Simulation summary

* Li8GeO6 (space group P63cm), +1.5% uniaxial strain along [1-100]: LDA me* 0.64 m_0
* Ti2HfCN2 (space group Imm2), +0.5% uniaxial strain along [100]: PBEsol DOS near EF (about ±0.2 eV) 0.362 states/eV per atom, strain-induced change in total energy 0.341 meV per atom, uniaxial tensile stress (negative in compression) 2.259 GPa
* CoNiAl2 (space group Cmmm), +0.5% biaxial strain in the (001) plane: MEAM (force field) (remark: doubtful: it relaxed to a cell whose proportions differ from the given one's by over 8%) atomic volume 12.0 Å³/atom
* TaRhCo2 (space group P4/mmm), -0.75% biaxial strain in the (100) plane: PBEsol DOS near EF (about ±0.2 eV) 0.851 states/eV per atom, average electron speed at the Fermi level 3.061 10⁵ m/s, strain-induced change in total energy 1.987 meV per atom, half-trace of the in-plane stress tensor (compression negative) -3.251 GPa
* Mo3Si5C8 (space group P3m1): LDA formation energy from the elements 0.18 eV atom⁻¹
* gallium nitride, freestanding sheet: HSE06@PBE calculated energy band gap 3.70 eV
* Cd3MgZn2O6 (space group P31m), +0.5% uniaxial strain along [11-20]: r2SCAN unit-cell parameter c 5.618 Å, ρ_calc 5.832 g/cm3, mean nearest-neighbor separation 2.018 Å, smallest first-neighbour distance of oxygen 1.939 Å, longest O bond length in the first coordination shell 2.200 Å, average lateral strain -0.179 %
* Zr6Co7Al16 (space group Fm-3m), -0.5% uniaxial strain along [001]: EAM (force field) atomic volume 16.3 Å³/atom